Computed values

Q: What does rev-vdW-DF2 give for MoCl₄* → MoCl₃* + Cl* on Mo(110) already carrying 10.7 × 10¹⁴ H adatoms/cm² (supercell area of 1.12 nm²) (remark: this method missed its lab check on clean surfaces' barriers; it may split as it lands)?
A: The ETS − EIS, with the adsorbed reactant as initial state is 0.24 eV.

Task: estimate the rev-vdW-DF2 result for the reaction hfac* → CHC(CF3)O* + CF3CO* on Ru(0001) (hfac: hexafluoroacetylacetonate) (remark: this method missed its lab check).
Answer: ETS − EIS, with the adsorbed reactant as initial state 0.72 eV